V4AlC3 MAX phase [P63/mmc]; DFT-r2SCAN; magnetic moment 0.00 μB/atom
ZrCuKS3 [#63]; DFT-HSE06; magnetic moment 0.00 μB/atom
Cu2Pt3Sr [#191]; DFT-PBEsol; magnetic moment 0.00 μB/atom
MoSi2-type CuHf2 [#139]; DFT-r2SCAN; magnetic moment 0.00 μB/atom
MnZr3S8 [R-3m]; r2SCAN+rVV10; magnetic moment 0.00 μB/atom
Ga2Li3 [#166]; r2SCAN+rVV10; magnetic moment 0.00 μB/atom
VZn2O4 [#74]; DFT-HSE06; magnetic moment 0.00 μB/atom
dolomite-type SrSnB2O6; r2SCAN+rVV10; magnetic moment 0.00 μB/atom
NiFe3 [#123]; DFT-r2SCAN; magnetic moment 2.32 μB/atom
In2Sc3Te6 [#12]; DFT-r2SCAN; magnetic moment 0.00 μB/atom
GaMg15 [#187]; DFT-r2SCAN; magnetic moment 0.00 μB/atom
CdPt5As [#123]; DFT-r2SCAN; magnetic moment 0.00 μB/atom
N2H8TeBr6 [#225]; HSE06+D3; magnetic moment 0.00 μB/atom
AlGaMg28Cu2O32 [#65]; r2SCANh; magnetic moment 0.00 μB/atom
Co6UGe6 [#191]; DFT-r2SCAN; magnetic moment 0.22 μB/atom
TiPrNaO4 [#129]; DFT-r2SCAN (remark: 4f moments left out); magnetic moment 0.00 μB/atom